Calculations on Au substituting for Si at the Σ5 (310)[001] symmetric tilt grain boundary in diamond-cubic Si (substituting on the most compressed Si site, charge 0, one solute atom per 0.94 nm²) with r2SCAN meta-GGA (remark: not checked against measurements) yield a segregation energy from a substitutional site in bulk Si (negative if bound) of -0.09 eV.